{"formula": "Sc2Co3Si5", "sg": "C2/c", "case": "dilute Ga solute", "xc": "r2SCAN", "dilute heat of solution of Ga [eV]": 0.03, "enthalpy of solution of Ga at saturation [eV]": 0.18, "Ga solute misfit volume ΔV [Å³]": 2.9, "ΔH_sol(saturation) − ΔH_sol(elemental reference) [eV]": 0.15}
{"formula": "OsGe2", "sg": "C2/m", "case": "dilute Ga solute", "xc": "LDA", "dilute heat of solution of Ga [eV]": -0.50, "enthalpy of solution of Ga at saturation [eV]": -0.17, "Ga solute misfit volume ΔV [Å³]": -0.4, "ΔH_sol(saturation) − ΔH_sol(elemental reference) [eV]": 0.33}